Simulation summary

individual Pd atom on the (100) surface of Al by GGA-PBEsol (remark: the same calculation in r2SCAN+rVV10 missed its lab check on metal adatoms; the adatom is partly embedded, or the surface buckles under it) => adsorption energy from the free atom (negative if bound) -5.672 eV